{"formula": "(110) intermetallic TiCrIrZn surface", "sg": "F-43m", "case": "6.4-Å-thick slab", "xc": "DFT-LDA", "remark": "doubtful: it includes the strain energy of another functional's geometry", "surface formation energy [J m⁻²]": 2.50}
{"formula": "Y2Sc2Ge2N", "sg": "I4/mmm", "case": "neutral Y-on-Sc antisite defect, simulation box of 35 atoms", "xc": "GGA-PBEsol", "electronic density of states near the Fermi level (within about 0.4 eV) [states/eV per atom]": 0.609}
{"formula": "(100) intermetallic Ba2SrAg surface", "sg": "Pnma", "case": "12.7-Å-thick slab", "xc": "vdW-DF-cx", "electronic density of states near the Fermi level (within about 0.2 eV) [states/eV per atom]": 1.034}
{"formula": "(11-20) aluminium diboride surface", "sg": "P6/mmm", "case": "4.5-Å-thick slab", "xc": "vdW-DF3-opt2", "surface formation energy [J m⁻²]": 2.40}
{"formula": "(110) intermetallic Zr2NbPd surface", "sg": "P4/mmm", "case": "7.1-Å-thick slab", "xc": "r²SCAN", "work function φ [eV]": 4.07}
{"formula": "InAl2AsSb2", "sg": "Imm2", "case": "(100) surface, 10.8 Å film", "xc": "HISS+SOC", "remark": "doubtful: it includes the strain energy of another functional's geometry", "surface formation energy [J m⁻²]": 0.66}
{"formula": "Y8SnSb3Te4", "sg": "R-3m", "xc": "MACE-MPA-0 (machine-learned potential)", "bulk modulus B0 [GPa]": 55}
{"formula": "HfZr2S3Se3", "sg": "R3", "case": "sheet, 1L", "xc": "HSE06+D3", "conduction-band effective mass [m_0]": 0.42}
{"formula": "francium potassium hydride (FrK2H3)", "sg": "P-3m1", "case": "(11-20) surface plane, 8.3-Å-thick slab", "xc": "HSE03", "electron affinity [eV]": 0.85}
{"formula": "strontium nickel phosphide (SrNi4P2)", "sg": "P42/mnm", "case": "(001) surface plane, 7.0-Å-thick slab", "xc": "r²SCAN", "electronic density of states near the Fermi level (within about 0.2 eV) [states/eV per atom]": 0.911}
{"formula": "PtSe2Br2", "sg": "C2/m", "case": "sheet, 1L", "xc": "evGW0@r2SCAN", "theoretical direct band gap [eV]": 2.323}
{"formula": "InGaAlP3", "sg": "Cc", "xc": "r²SCAN", "formation energy [eV/atom]": -0.54}